Computed values

r²SCAN run on YbNb15 (space group Pm-3m), no spin finished: formation energy = 0.11 eV/atom
r2SCAN+rVV10 run on In32CAs28P4 (space group P2), no spin finished: formation energy = -0.28 eV/atom
r2SCAN+U run on Fe1 Li2 O4 Ti1 (space group Cm, monoclinic) finished: formation energy = -2.48 eV/atom
r²SCAN run on Mo1 Nb2 Ti1 (space group F-43m, cubic) finished: formation energy = 0.00 eV/atom
r²SCAN run on Ca3WO6 (space group P21/c) finished: formation energy = -3.06 eV/atom [observed: formation enthalpy -2933 kJ/mol, or -3.0399 eV/atom (298 K)]
r2SCAN+rVV10 run on Tl2Cu2Hf3Se8 (space group C2/m) finished: formation energy = -1.11 eV/atom
r2SCAN+rVV10 run on ThPtGa3 (space group I4mm) finished: formation energy = -0.86 eV/atom
HSE06+D3 run on SrAu2SnSe4 (space group I222) finished: formation energy = -0.72 eV/atom